Computed values

We ran r²SCAN on monoclinic K2FeH5 in Cm and found that its maximum on-site magnetic moment is 0.06 μB, its net magnetization is 0.00 T and its energetic preference for ferromagnetism over the lowest-lying alternative ordering is 0.0 meV per magnetic atom.
We ran r²SCAN on trigonal lithium osmate in P321 and found that its maximum on-site magnetic moment is 0.93 μB, its net magnetization is 0.00 T and its energetic preference for ferromagnetism over the lowest-lying alternative ordering is -134.9 meV per magnetic atom.